Computed values

CrFe<sub>2</sub>Al (P4/mmm, #123) by r²SCAN+rVV10 -> near-Fermi-level density of states (DOS, window half-width ≈ 0.4 eV) 0.701 states/eV per atom, spin polarisation in the vicinity of the Fermi level 77.81 %, largest local magnetic moment (spin contribution) 1.400 μ_B